First-principles data

Calculations on ordered In0.25Ga0.5Al0.25P (space group Pmm2, #25) with SCAN yield a V/N of 21.5 Å³/atom.
With DFT (PBEsol), we obtain for brownmillerite Ca2Co2O5 (space group Ima2, #46) (remark: not the ground state) a net magnetic moment μ of 0.54 Bohr magnetons per atom.
Calculations on GeSnSTe (space group C2/m) with DFT (r2SCAN) yield a minimum optical phonon frequency ω_min at the Γ point (imaginary modes negative) of -105.7 cm-1.
With vdW-DF3-opt2, we obtain for CaRhCu4 (space group F-43m, #216) a density of electronic states g(E) within roughly 0.2 eV on either side of the Fermi level of 0.403 states/eV per atom.
Calculations on Mo3WN2 (space group Pmm2) (+2% uniaxial strain along [001], other dimensions held) with MN15-L yield a density of electronic states g(E) within roughly 0.2 eV on either side of the Fermi level of 0.365 states/eV per atom.
With DFT (PBEsol), we obtain for BaCaAu2Ag2 (space group P-3m1) (at 4 GPa) a density of electronic states g(E) within roughly 0.2 eV on either side of the Fermi level of 0.305 states/eV per atom.
With DFT (r2SCAN), we obtain for α-quartz SiO2 (space group P3221) (-2% biaxial strain in the (0001) plane) a strain energy of 3.111 meV/atom and a mean in-plane stress (negative in compression) of -2.037 GPa.
Calculations on Rb2SCl6 (space group Fm-3m, #225) with PBEsol+D3(BJ) yield a static relative permittivity of 8.1.
With DFT (PBEsol), we obtain for Ta2Nb2AsN3 (space group Pmm2, #25) ((001) in-plane biaxial strain of -1.6%) a minimum optical phonon frequency ω_min at the Γ point (imaginary modes negative) of 75.25 cm-1.
With DFT (r2SCAN), we obtain for V2MnFeRu4 (space group I4/mmm, #139) a V/N of 13.3 Å³/atom.
Calculations on ordered PtIn0.5Ga0.5 (space group P4/mmm, #123) with optPBE-vdW (remark: without LO-TO splitting) yield a highest optical phonon frequency at Γ of 168 cm-1.
With DD-r2SCANH+SOC, we obtain for wurtz-kesterite Ag2ZnSiS4 ((010) in-plane biaxial strain of +3%) a calculated band gap of 3.21 eV. Experiment gives unstrained Ag2ZnSiS4 (Pc) an optical gap of 3.28 eV.